Calculated properties

| compound | symmetry | theory | energy of mixing ΔE_mix (reference states: ZnSbI and ZnPI, both in space group Cmcm) [meV atom⁻¹] |
|---|---|---|---|
| Zn2SbPI2 | Pm | PBEsol+D3 | 19.67 |